(11-1) monoclinic AlIr2La2 surface (C2/c)
functional: RPBE
adsorption energy of N by RPBE: -0.83 eV

cubic In30MnSiAs32 (P-43m)
functional: r2SCAN+rVV10
formation energy: -0.34 eV/atom

tetragonal NiCo2Fe2Ti (P4/nmm)
functional: r²SCAN
formation energy: -0.21 eV/atom

monoclinic Sn4NiLi4O12 (C2/m)
functional: r²SCAN
volume: 11.3 Å³/atom

tetragonal GaZn2CuTe4 (I-4)
functional: r²SCAN
net magnetic moment: 0.00 μB/atom

triclinic HfSc4Pb2O12 (P-1)
functional: r²SCAN
formation energy: -2.90 eV/atom

(110) monoclinic Sc2YGe6SbTe12 surface (C2/m), slab: large
functional: the study of adsorption in HSE06 (starting from r2SCAN+rVV10's structures)
adsorption energy of CO by HSE06: -0.58 eV

monoclinic Au21Ag2Ba4Cs2 (C2/m)
functional: r2SCAN, for its lowest face
surface energy: 0.05 J/m²

hexagonal GaZnLa3S7 (P6_3)
functional: HSE06
calculated least direct gap: 3.35 eV
calculated band gap with spin-orbit coupling: 3.12 eV

orthorhombic WMg3N4 (Pmn2_1)
functional: HSE06
volume: 12.8 Å³/atom

trigonal Ni3Co (P-3m1)
functional: r²SCAN
density: 9.24 g/cm³
energy above competing phases: 14 meV/atom
cohesive energy: 4.67 eV/atom
states at Fermi level: 0.97 per eV per atom

orthorhombic AuAgRaGeS4 (P2_12_12)
functional: a search for surface states (r2SCAN)
calculated reach of empty surface states into the gap: 0.00 eV
calculated reach of filled surface states into the gap: 0.00 eV
calculated part of the gap that surface states fill: 0.00 eV

W2ReAl2 (Cmmm)
functional: r²SCAN
bulk modulus: 233 GPa

(010) orthorhombic ZnSbO3F surface (Immm)
functional: band alignment in G0W0 (on r2SCAN's bands)
ionisation energy by G0W0: 9.87 eV
electron affinity by G0W0 at the most stable face: 6.18 eV

trigonal Be6TeS5 (P3m1)
functional: r²SCAN
formation energy: -1.01 eV/atom

triclinic ordered In0.5Ga1.5O3 (P-1)
functional: r²SCAN
hole self-trapping energy: 0.59 eV
depth of the self-trapped hole's level: 1.64 eV